Computed values

NiGeO3 [#155] | LMBJ | largest spin moment on one atom 1.809 μB
CoW2Ta3 [#65] | DFT (PBEsol) | volume 15.8 Å³ per atom
Fe2CoPt2Ni3 [Pmmm] | AM05 | magnetic moment 1.29 μB per atom
Zn2Cd5Se3Te4 [#160], +2.25% shear, axes [1-100] and [11-20] | DFT (r2SCAN) | mean distance to the nearest neighbour 2.658 Å | shortest distance from Te to its first shell of neighbours 2.642 Å | longest distance from Te to its first shell of neighbours 2.838 Å